Crystal  Case  Theory  Remark  Result
amorphous GaZnO_x (Ga/Zn = 1/2)  48 Zn atoms, defect-free, melt-quenched sample 4  DFT (r2SCAN)  such values missed their lab check; a learned potential made the glass  avg. ⁶⁷Zn QCC magnitude (C_Q, all sites) 25.9 MHz; average magnitude of C_Q(⁶⁷Zn) for the 4 Zn atoms bonded to 3 O 51.3 MHz; average magnitude of C_Q(⁶⁷Zn) for the 36 Zn atoms bonded to 4 O 23.9 MHz; average magnitude of C_Q(⁶⁷Zn) for the 8 Zn atoms bonded to 5 O 21.9 MHz
amorphous InGaZnO_x (In/Ga/Zn molar ratio 1/1/2)  36 Zn atoms, defect-free, melt-quenched sample 8  DFT (r2SCAN)  such values missed their lab check; a learned potential made the glass  avg. ⁶⁷Zn QCC magnitude (C_Q, all sites) 21.8 MHz; average magnitude of C_Q(⁶⁷Zn) for the 29 Zn atoms bonded to 4 O 21.6 MHz; average magnitude of C_Q(⁶⁷Zn) for the 7 Zn atoms bonded to 5 O 22.5 MHz
amorphous InGaZnO_x (In/Ga/Zn molar ratio 1/3/2)  24 Zn atoms, defect-free, melt-quenched sample 8  HSE06 on r2SCAN geometries  such values missed their lab check; a learned potential made the glass  avg. ⁶⁷Zn QCC magnitude (C_Q, all sites) 21.0 MHz; average magnitude of C_Q(⁶⁷Zn) for the 19 Zn atoms bonded to 4 O 19.0 MHz; average magnitude of C_Q(⁶⁷Zn) for the 3 Zn atoms bonded to 5 O 15.9 MHz
amorphous InZnO_x (In/Zn = 5/1)  12 Zn atoms, defect-free, melt-quenched sample 6  HSE06 on r2SCAN geometries  such values missed their lab check; a learned potential made the glass  avg. ⁶⁷Zn QCC magnitude (C_Q, all sites) 21.9 MHz; average magnitude of C_Q(⁶⁷Zn) for the 10 Zn atoms bonded to 4 O 22.7 MHz
amorphous GaZnO_x (Ga/Zn = 1/1)  36 Zn atoms, defect-free, melt-quenched sample 6  HSE06 on r2SCAN geometries  such values missed their lab check; a learned potential made the glass  avg. ⁶⁷Zn QCC magnitude (C_Q, all sites) 21.5 MHz; average magnitude of C_Q(⁶⁷Zn) for the 32 Zn atoms bonded to 4 O 21.1 MHz; average magnitude of C_Q(⁶⁷Zn) for the 3 Zn atoms bonded to 5 O 16.8 MHz